trigonal CaY₂Te₃ in P3̄m1 by SevenNet-0 (machine-learned potential) -> bulk modulus 41 GPa
monoclinic BaCaLaN₂ in P2/m by PET-OMat-S (machine-learned potential) (remark: doubtful: it includes the strain energy of another functional's geometry) -> energy of formation -0.89 eV/atom
Li2GeF6 in P42/mnm, (100) surface, 9.2 Å film by HSE -> mean distance to the nearest neighbour 1.782 Å, distance between the film's outermost nuclei 9.141 Å, shortest distance between two atoms 1.681 Å
orthorhombic Fe₁₃InGa₂ in Amm2 by r²SCAN -> volume 12.6 Å³/atom